First-principles data

Formula & Symmetry & Case & Method & Remark & Work-function shift Δφ with respect to the clean surface [eV] \\
\hline
copper & Fm-3m, #225 & W impurity on the (111) surface, vicinal (332) face without reconstruction, 11.7 Å terraces separated by close-packed B ledges (triangular microfacets), one W solute per 7.6 Å of ledge, incorporated in place of an edge Cu atom & GGA-PBEsol & converged only to about 0.04 eV & 0.05 \\
ruthenium & P6_3/mmc, #194 & Au impurity on the (0001) surface, Au dopant in a topmost-layer Ru site at the B-step foot (close-packed step, triangular riser), line density 1 per 8.1 Å of step, non-reconstructed (01-19) vicinal face, A-B step alternation, 10.5 Å mean terrace width & GGA-PBEsol & converged only to about 0.04 eV & 0.01 \\
molybdenum & Im-3m, #229 & adsorbed C* on the (110) facet, surface: vicinal (5 4 -1), unreconstructed, step direction: [1-11], terrace width: 11.5 Å, coverage: 1 C per 8.1 Å of step, site: terrace center, Mo neighbors: 4 (terrace) & GGA-PBEsol & converged only to about 0.04 eV & 0.03 \\